Calculated properties

optB88-vdW//r2SCAN+rVV10 gives the reaction C3H9Si* + H2O → C3H10OSi + H* at a full inhibitor layer of (dimethylamino)trimethylsilane (bound by SiMe3(NMe2) + H* → SiC3H9* + C2H7N; 2.8 per nm²) on amorphous SiO2 surface with an OH density of 4.1 nm⁻² (slab cell with a surface area of 1.45 nm²) (remark: r2SCAN+rVV10 missed its lab check on layers' densities and losses; one patch of a glass that a learned potential made; the slab has a lower form) an activation barrier (from the adsorbed state) of 1.71 eV, a transition-state energy (relative to the separated reactants) of 1.14 eV, a reaction energy (from the separated reactants to the adsorbed products) of -0.18 eV, a reaction energy (from the separated reactants to the separated products) of 0.51 eV and a desorption energy of the gaseous product of 0.69 eV.

rev-vdW-DF2//r2SCAN+rVV10 predicts that the reaction SiH2Cl2(g) → SiHCl2* + H* (dissociative adsorption) at the two atoms of the upper terrace's last dimer (bare Si and bare Si) on 2×1-reconstructed Si(001) with rebonded SB steps, otherwise H-terminated (lateral cell area of 4.73 nm²) (remark: r2SCAN+rVV10 missed its lab check on barriers) has an activation barrier (from the adsorbed state) of 0.21 eV, a transition-state energy (relative to the separated reactants) of -0.11 eV, a reverse barrier of 2.10 eV and an overall barrier (largest rise from any state to a later one) of 0.21 eV.

optB88-vdW//r2SCAN+rVV10 predicts that the reaction Mo(cht)(CO)3 → Mo(cht)(CO)2* + CO (Mo(cht)(CO)3 = tricarbonyl(cycloheptatriene)molybdenum) on β-Si3N4(0001) with 6.0 OH and 6.0 NH per nm² (1.50 nm² cell) (remark: r2SCAN+rVV10 missed its lab check on barriers; a higher saddle may lie on the way; the slab has a lower form) has an activation barrier (from the adsorbed state) of 1.48 eV and a transition-state energy (relative to the separated reactants) of 0.58 eV.

HSE06-D3(BJ)//r2SCAN+rVV10 predicts that the reaction O-H* + HfCl4 → O-HfCl3* + HCl (first ligand exchange) on GaN(0001), with OH on three in four of the top Ga atoms and H2O on the rest (lateral cell area of 1.05 nm²) (remark: r2SCAN+rVV10 missed its lab check on barriers; other bonds change too; the polar slab has an unscreened field) has an activation barrier (from the adsorbed state) of 1.25 eV, a transition-state energy (relative to the separated reactants) of -1.15 eV and a reverse barrier (from the adsorbed products) of 0.75 eV.